Calculated properties

[r2SCAN+rVV10] a shorted capacitor of wurtzite Al0.86B0.14N (0001) between Nb-ended NbN(111) electrodes, 8 cation planes thick, ordered alloy with zigzag chains of the rarer cation, rock-salt NbN strained to fit the film, single domain (remark: this method missed its lab check; an electrode reconstructed; an interface reacted; includes any change in the interface's bonding): change in the electron barrier on polarization switching (pointing away from the electrode minus toward it) = -0.44 eV, effective screening length = -0.014 Å